Calculated properties

Task: estimate the PBEsol ΔSCF on r²SCAN+rVV10 geometries result for a Mo atom (in C5MoO5; bonded to 5 C, and to 2 Ta of the surface) of the adsorbed product of the step Mo(CO)6 → Mo(CO)5* + CO* on clean Ta(110) (coverage 0.81 per nm²) (remark: its lab check passed, but had no case like this; its calibration, in a metal, may not carry over; the product may have lower forms; less sure for a transition metal in a compound).
Answer: core-level Mo 3d5/2 binding energy (from the Fermi level, calibrated to one measured line) 227.81 eV

Q: What does r2SCAN meta-GGA give for planar-constrained hexagonal h-GaN with 16.7% of the cations replaced by In (clamped to the wurtzite phase's (0001) plane at +1% biaxial strain, one quasi-random Ga40In8N48 cell) (remark: not checked against measurements)?
A: The energy relative to the wurtzite film is 498.4 meV per formula unit.

Q: What does G0W0@ωB97X-D3(BJ)//ωB97X-D3(BJ) give for gaseous H2Se (name: hydrogen selenide) (remark: not checked against measurements)?
A: The binding energy of occupied level 4 (counted from the highest, with levels of like energy grouped) is 23.0 eV.

Task: estimate the r2SCAN meta-GGA result for N on O's site next to Ti on Hf's site in HfO2 [Pca21] (charge +1, at a 3-fold site of O, C1 symmetry, atom: the defect's N, with 1 O, 1 Ti and 2 Hf as neighbours).
Answer: single-atom (Einstein) wavenumber (stiffest axis, with all other atoms held) 676 cm-1, single-atom (Einstein) wavenumber (middle axis, with all other atoms held) 543 cm-1 and single-atom (Einstein) wavenumber (softest axis, with all other atoms held) 429 cm-1

Q: What does r²SCAN+rVV10//rev-vdW-DF2 give for the loss of one Br atom from adsorbed MoO2Br2 to the Mo(110) surface, leaving MoO2Br* and Br*, at a C2H5 precoverage of 3.6 per nm² (1.12 nm² cell) (remark: the same calculation in rev-vdW-DF2 missed its lab check on clean surfaces' barriers; the layer rearranges into a higher form than its reference, and a lower one may exist; the saddle has no imaginary mode on a rigid slab)?
A: The activation barrier from the adsorbed reactant is 0.45 eV.

Q: What does HSE06 ΔSCF on r²SCAN geometries give for the (H_i + Ge_Y) complex in cubic yttrium oxide (charge +2, on the Y site with 6 O at 2.25 to 2.33 Å, atom: Ge with 4 O at 1.80 to 1.83 Å, part of the defect) (remark: such values missed their lab check)?
A: The core-level Ge 2p binding-energy shift (relative to Ge on Y's site at charge +1) is 0.29 eV.

Task: estimate the HSE06 on r²SCAN geometries result for Se-doped GaAlAs2 (P-4m2, 1.4×10²¹ cm⁻³, 6.25% of As sites substituted) (ordered alloy, periodic array of neutral dopants, at the undoped r2SCAN lattice, no spin-orbit coupling) (remark: not checked against measurements).
Answer: number of free electrons per dopant 1 and calculated band gap of the undoped host 1.824 eV

Q: What does rev-vdW-DF2 give for the band of the Si-H stretch of SiH bonded to three Si (2 modes per cell) beside the reacting site before the step SiH3Cl(g) → SiH3* + Cl* (at two bonded surface atoms (bare Si and bare Si)) on otherwise hydrogen-covered silicon (110) face (1.3 nm² cell) (remark: not checked against measurements)?
A: The infrared intensity (per cell, field normal to the surface) is 17 km/mol.

Task: estimate the r²SCAN+rVV10 result for one Sr atom on suspended single-layer 1H-MoSe2 with a vacancy cluster of one Mo plus its six nearest-neighbour Se atoms (where it lands).
Answer: Bader charge of Sr 1.50 e, Hirshfeld moment of Sr 0.00 μB, net spin moment 0.0 μB, shortest Sr-Se distance 3.19 Å and shortest Sr-Mo distance 3.71 Å

Q: What does r²SCAN+rVV10 give for H-terminated Ge(111) (one H per top Ge atom) with 0.8 H per nm² replaced by Br (1.25 nm² cell)?
A: The mean Bader charge before the modification (surface Ge bonded to 1 Br of the added atoms) is 0.31 e, the mean Bader charge after the modification (surface Ge bonded to 1 Br of the added atoms) is 0.36 e, the mean length of the intact back bonds to Ge before the modification (surface Ge bonded to 1 Br of the added atoms) is 2.438 Å and the mean length of the intact back bonds to Ge after the modification (surface Ge bonded to 1 Br of the added atoms) is 2.440 Å.

Task: estimate the r²SCAN on HSE06 geometries result for the (La_Al + Ga_Al) complex in sapphire (alumina) (charge +2, spin 1, about C1 symmetry, nucleus: Ga with 5 O at 1.82 to 2.13 Å, part of the defect, 2.37 Å from the atom with the most spin).
Answer: quadrupole coupling eQVzz/h of ⁶⁹Ga 28.8 MHz and net spin on the atom (in its Voronoi cell) -0.004 electrons

Q: What does HSE06 on r²SCAN geometries give for an O atom (bonded to 1 In, 1 Ga and 1 Zn; 2.73 Å from the defect) at an O vacancy holding one H (charge -1; as H on metal; the missing O was bonded to 1 In, 1 Ga and 1 Zn; nearest metals Ga at 1.8 Å, Zn at 2.1 Å, In at 2.6 Å, Zn at 3.0 Å and Ga at 3.2 Å) in amorphous In-Ga-Zn oxide (In:Ga:Zn = 1:2:1) (remark: such values missed their lab check; a learned potential made the glass; it may ionize in a larger cell; metals trap two of the electrons, and in HSE06 such forms are almost never as stable as charge +1)?
A: The quadrupole coupling C_Q of ¹⁷O is 5.07 MHz.

Q: What does r²SCAN on HSE06 geometries give for the (H_i + Sc_Zr) complex in monoclinic zirconia [No. 14] (charge -1, spin 1/2, about C1 symmetry, nucleus: Zr with 7 O at 2.04 to 2.29 Å, 3.39 Å from the atom with the most spin) (remark: hardly checked against measurements for such a metal; this charge is never the stable one; much of the isotropic part may be the PAW potential's error; the isotropic part is numerically unsure by about 3 MHz; the orbital term is left out, and may be large; the isotropic part lacks core polarization; in a test radical the isotropic part was over 25% off the all-electron value)?
A: The isotropic ⁹¹Zr hyperfine coupling a is 10.8 MHz.

Q: What does HSE06 hybrid DFT give for the (Zr_Si + F_O) complex in low quartz (silica) (charge 0, spin 1/2, about C1 symmetry, nucleus: O with 2 Si at 1.62 Å, 3.32 Å from the atom with the most spin) (remark: this charge is never the stable one)?
A: The net p spin on the atom (in its PAW sphere) is 0.004 electrons.

Task: estimate the LDA on r²SCAN+rVV10 geometries result for a shorted capacitor of wurtzite AlN (0001) between Al(111) electrodes (8 cation planes thick, fcc Al strained to fit the film, abrupt single-domain model, polarized from bottom to top, with one N vacancy in the layer of cation plane 4 from the bottom, one per 58 Å², neutral cell) (remark: not checked against measurements; an electrode reconstructed).
Answer: vacancy formation energy (relative to N2 at 0 K, uncorrected) 5.81 eV

Task: estimate the ωB97M-V//ωB97X-D3(BJ) result for the gas-phase dissociative ionization e⁻ + Hf(iPr)(NMe2)3 → Hf(iPr)(NMe2)2⁺ (rearranged) + NMe2 + 2 e⁻ (remark: not checked against measurements).
Answer: thermochemical threshold energy at 0 K 9.54 eV

Task: estimate the DD-PBE0 on HSE06 geometries result for Pd on Ti's site in rutile TiO2 [P42/mnm] (charge -2, spin 1, about D2h symmetry, nucleus: Pd with 6 O at 2.10 to 2.16 Å, part of the defect and with the most spin) (remark: transition-metal guests' couplings missed their lab check; the orbital term is left out, and may be large).
Answer: isotropic ¹⁰⁵Pd hyperfine coupling a 76.2 MHz and axial ¹⁰⁵Pd hyperfine coupling b (A∥ = a + 2b) 3.44 MHz

Task: estimate the r²SCAN+rVV10 result for polar orthorhombic HfO2 (space group Pca2_1) with 3.12% of the cations replaced by Ba and 6.25% by Ta (stress-free, one quasi-random Hf29Ta2BaO64 cell, uniform polarization reversal with oxygen crossing the cation planes, through Pbcm).
Answer: mean travel of the anions relative to the cations 0.689 Å and effective charge of an anion over its travel -2.04 e

Task: estimate the LAK on r²SCAN+rVV10 geometries result for Mo-site-doped 2H-MoS2 (P63/mmc) with an atomic ratio Re/(Mo + Re) of 3.12% (5.8×10²⁰ cm⁻³) (bulk layered crystal, periodic array of neutral dopants, at the undoped r2SCAN+rVV10 lattice, no spin-orbit coupling) (remark: the same calculation in HSE06 missed its lab check; the sampled k-points may miss some valleys).
Answer: optical effective mass (undoped host with as many electrons in jellium) 0.714 m_e and unscreened plasma energy (undoped host with as many electrons in jellium) 1.05 eV

Task: estimate the RPBE//rev-vdW-DF2 result for SiH2I2* dissociation into SiHI2* and H* on Si-terminated TaSi2(10-12) with 6.5 preadsorbed I atoms per nm² (1.53 nm² cell) (remark: the barrier may be far too high, as the path may not begin at the reactant's lowest pose; the surface itself rearranges; the search may have missed a lower arrangement of the layer; a lower path, on which other bonds change too, may exist; it binds differently on the clean surface; the clean surface's value is doubtful).
Answer: energy of the transition state less that on the clean surface, both relative to the gas 3.61 eV

Task: estimate the HSE06-D3(BJ)//r²SCAN+rVV10 result for the ligand transfer F* + BCl3 → Cl* + BFCl2, which hands Cl to a top Ga atom (originally bonded to 3 F and 2 O) on fluorinated β-Ga2O3(010), θ(F) = 11.6 nm⁻² (1.37 nm² cell) (remark: not checked against measurements; the ligand ends on another atom; the surface is metastable, as it has a lower form).
Answer: reaction energy (from the separated reactants to the separated products) -0.99 eV

Task: estimate the rev-vdW-DF2 result for Ru(EtCp)(dmpd) adsorbed on Ru(10-15) precovered with 5.9 CO per nm² (1.69 nm² cell, dmpd: 2,4-dimethylpentadienyl).
Answer: net Bader charge on the adsorbate -0.33 e, work function change on adsorption -1.38 eV and highest harmonic wavenumber of the adsorbate 3144 cm-1

Q: What does DFT (PBEsol) give for S solute occupying a host-atom site in the Σ5 (210)/[001] symmetric tilt GB of fcc Cu (one S atom per 0.14 nm² of boundary, pulled along its normal at 0 K with the lateral lattice held, 30-site bicrystal 3.6 Å across at its narrowest with boundaries 12 Å apart) (remark: not checked against measurements; less sure, as a step didn't converge; a rearranged structure's, as it gave way in part first, so it may depend much on the loading steps; usually a few % past an instability)?
A: The ideal tensile strength (the highest normal stress) is 12.4 GPa.

Task: estimate the ωB97M-V/SMD//B3LYP-D4 result for the Si–Si bond-breaking reaction between water and Si(OH)3-Si(SiH3)(GeH3)2 (a cluster representing SiGe) under aqueous conditions (3 further explicit waters, in pure water, associative path) (remark: this method missed its lab check).
Answer: electronic energy of the reactant complex relative to the separated reactants -53.1 kJ/mol, electronic energy of the first transition state relative to the separated reactants (Si-O forms) -5.5 kJ/mol, electronic energy of the first intermediate relative to the separated reactants (adduct) -14.3 kJ/mol, electronic energy of the second transition state relative to the separated reactants (Si-Si breaks and H transfer) 22.0 kJ/mol, electronic energy of the second intermediate relative to the separated reactants (with the bond broken and a new group on the center) -10.4 kJ/mol and electronic energy of the third transition state relative to the separated reactants (H transfer) -1.4 kJ/mol

Q: What does r²SCAN on r²SCAN+rVV10 geometries give for a surface W atom (bonded to O and 10 W, and to C of the adsorbate; 1.1 Å below the adsorbate-free surface's top heavy atom) beside reacted HCOOH (split into CH2O (on W) and O (on W)) on W(110), with half a layer of O in threefold hollows (2×1) (coverage 0.88 per nm²) (remark: other products may be lower)?
A: The Bader charge of W (ground state) is 0.60 e and the Bader charge of W (with the core hole, counting its charge) is 0.01 e.

Task: estimate the DFT-LDA result for antipolar orthorhombic (Pbca) HfO2 with Sc on 9.38% of the cation sites and V on 9.38% of the cation sites (stress-free, one quasi-random Hf26Sc3V3O64 cell) (remark: not checked against measurements).
Answer: shortest edge of the pseudocubic cell 4.906 Å, middle edge of the pseudocubic cell 4.971 Å and longest edge of the pseudocubic cell 5.140 Å

Task: estimate the PBEsol ΔSCF on r²SCAN+rVV10 geometries result for a surface O atom (bonded to 2 H and 2 La; donating an H bond to O; 0.2 Å below the adsorbate-free surface's top heavy atom) beside reacted Cl2 (split into 2 × Cl (on La)) on hydroxylated hexagonal La2O3(0001), with 10.0 OH per nm² (coverage 0.83 per nm²) (remark: its lab check passed, but had no case like this; one of several forms of this termination; the surface is metastable, as it has a lower form; the substrate's O line converged slowly; other products may be lower; a little less sure, as it converged slowly).
Answer: core-level O 1s binding-energy shift (relative to the substrate's own line) 4.48 eV

Task: estimate the HSE06 hybrid DFT result for Sn_Mg in ordered Mg0.75Cd0.25Te [No. 215] (an ordered alloy).
Answer: highest stable charge 2 e and lowest stable charge 0.00 e

Task: estimate the HSE06 hybrid DFT result for the (V_B + Si_B) complex in cubic boron nitride (charge -1, spin 1/2, about Cs symmetry, nucleus: N with 3 B at 1.52 Å, with the most spin).
Answer: principal ¹⁴N hyperfine value (smallest in size) 17.8 MHz, principal ¹⁴N hyperfine value (middle in size) 17.8 MHz, principal ¹⁴N hyperfine value (largest in size) 132 MHz and core-polarization part of the isotropic ¹⁴N hyperfine coupling -37.7 MHz

Q: What does RPBE//rev-vdW-DF2 give for the reaction RhCp(CO)2(g) + 29/2 O3(g) → Rh(s) + 7 CO2(g) + 29/2 O2(g) + 5/2 H2O(g) (remark: this method missed its lab check, putting depositions too far uphill)?
A: The electronic reaction energy is -52.15 eV, the reaction free energy with each gas at 1 bar (200 °C) is -57.46 eV, the reaction free energy with each gas at 1 bar (300 °C) is -58.63 eV and the reaction free energy with each gas at 1 bar (400 °C) is -59.77 eV.

Task: estimate the PBEsol ΔSCF on r²SCAN+rVV10 geometries result for a Cl atom (bonded to B; one of 3 alike) of intact adsorbed BCl3 on amorphous Si2N2O terminated with 1.7 NH2, 3.4 OH and 3.4 NH per nm² (coverage 0.85 per nm²) (remark: not checked against measurements; one small patch, and a learned potential made the glass; the surface is metastable, as it has a lower form; a bond of the surface opens).
Answer: core-level Cl 2p3/2 binding-energy shift (relative to Cl bonded to B in gaseous BCl3) -3.55 eV

Task: estimate the r2SCAN meta-GGA result for interstitial H near the interface of amorphous La2O3 on amorphous SiO2 (1.6 Å into the amorphous La2O3 from interface 2, bonded to 1 La + 1 O at charge +1, bonded to 4 La at charge -1) (remark: one site in one model; one charge is only metastable; the H stays a proton, with its electrons on the stack's own atoms; the same calculation in HSE06 missed its lab check).
Answer: transition level above valence band of amorphous La2O3 (+1/0) 3.77 eV